DFT results

Crystal, Symmetry, Case, Method, Remark, Highest zone-center phonon [cm⁻¹]
AgGeP, R3m, -, PET-OMat-S+D3(BJ) (machine-learned potential), without LO-TO splitting, 424
Si3CGe2, #119, uniaxial strain ∥ [110]: -1.2%, GFN1-xTB (tight binding), without LO-TO splitting, 462
BeZnSeTe, #156, at p = 1.5 GPa, DFT-PBEsol, without LO-TO splitting, 525
MoNiAl2, #225, "+3% (001) biaxial strain, out-of-plane dimension fixed", DFT (LDA), without LO-TO splitting, 306
Cu5Sn, #155, -, DFT (LDA), without LO-TO splitting, 273
Co3Ga2B2, #65, fixed Co3Al2B2 cell, PET-OMat-S (machine-learned potential), without LO-TO splitting, 877
CaLaZnNbO6, #1, -, hybrid DFT (HSE06), without LO-TO splitting, 785
Ba2TaSnO6, P4/mmm, +1.5% uniaxial strain along [110], hybrid DFT (HSE06), without LO-TO splitting, 645